## Cs3Rb5S4 in #6
DFT-HSE06 results
calculated smallest direct gap: 2.927 eV

## RuAl2 in Fddd, -1.5% uniaxial strain along [010]
evGW0@r2SCAN results
calculated smallest direct gap: 1.593 eV

## HfSiO4 (hafnium silicate) in #141, +3% biaxial strain in the (001) plane
optB88-vdW results
calculated smallest direct gap: 5.286 eV

## Ca4SeTe3 in Cmmm
DFT-r2SCAN results
calculated smallest direct gap: 1.945 eV

## B3PAsSb in P3m1, -1.6% uniaxial strain along [0001]
DFT-HSE06 results
calculated smallest direct gap: 2.199 eV

## Sc2InN3 in P-3m1, at 2 GPa
GW (G0W0@PBE) results
calculated smallest direct gap: 3.230 eV

## MgTi2O5 (magnesium dititanate) in #59
evGW@r2SCAN results
calculated smallest direct gap: 6.750 eV
lab value: MgTi2O5 (pseudobrookite, Cmcm): band gap = 3.4 eV

## Ba2MgS2Br2 in I4/mmm
DFT (LDA) results
calculated smallest direct gap: 2.637 eV

## LuO4Y in #8
DFT-HSE06 results
calculated smallest direct gap: 5.972 eV

## CsRb2InI6 in R3
evGW@r2SCAN results
calculated smallest direct gap: 4.724 eV

## Ca2CdO3 in #71
HISS results
calculated smallest direct gap: 2.777 eV

## Cd3MgO4 in #215, -0.75% uniaxial strain along [110]
DFT-PBEsol results
calculated smallest direct gap: 0.401 eV

## AlGaIn2P4 in #160, on the lattice of In2GaAlAs4
WC results
calculated smallest direct gap: 0.455 eV

## La3S6Y in #156
DFT-HSE06 results
calculated smallest direct gap: 3.130 eV

## Al2O3S3Si2 in #1
DFT-HSE06 results
calculated smallest direct gap: 3.970 eV

## BaPb2SnTe4 in #10
DFT-HSE06 results
calculated smallest direct gap: 1.105 eV

## NaPZn in #187
DFT-r2SCAN results
calculated smallest direct gap: 1.412 eV

## Br3Cd in #5
DFT-HSE06 results
calculated smallest direct gap: 3.679 eV

## AlBN2 in #115, +1.5% shear strain between [100] and [001]
TASK results
calculated smallest direct gap: 4.229 eV

## Li4AgCl5 in R3m, -1% uniaxial strain along [1-100]
GW (G0W0@PBEsol) results
calculated smallest direct gap: 4.893 eV

## Cd2Mg2STe3 in #8, at 1.5 GPa
DFT-HSE06 results
calculated smallest direct gap: 2.146 eV

## As2Li2RbSc in #164, on the lattice of RbLi2ScSb2
DFT-HSE06 results
calculated smallest direct gap: 1.534 eV

## Cd2CsKPo2S in #8, +3.6% biaxial strain in the (001) plane, other dimensions held
r2SCANh results
calculated smallest direct gap: 1.796 eV
elastic strain energy: 11.69 meV/atom
average in-plane stress (σxx + σyy)/2 (tensile > 0): 1.290 GPa

## K4STe in R-3m, on the lattice of Rb4STe
TASK results
calculated smallest direct gap: 4.306 eV

## AgCl7Cs2 in #139
DFT-HSE06 results
calculated smallest direct gap: 1.803 eV

## AsBiOSr4 in #107
r2SCAN+D3(BJ) results
calculated smallest direct gap: 1.507 eV

## AsBiO6Sr in #149, +2.4% biaxial strain in the (0001) plane, other dimensions held
DSH results
calculated smallest direct gap: 4.364 eV

## chalcopyrite zinc tin nitride in #122, at 2.5 GPa
BLYP+U results
calculated smallest direct gap: 0.201 eV

## Al3GaO12Sc4 in #2
B3LYP results
calculated smallest direct gap: 6.870 eV

## MgZrSiO5 in Cc
DFT-HSE06 results
calculated smallest direct gap: 6.117 eV

## GeSi5Sn2 in #111, +4.5% uniaxial strain along [110]
MN15-L results
calculated smallest direct gap: 0.302 eV

## AcHgIO6 in #149, -3% biaxial strain in the (0001) plane
AM05 results
calculated smallest direct gap: 1.749 eV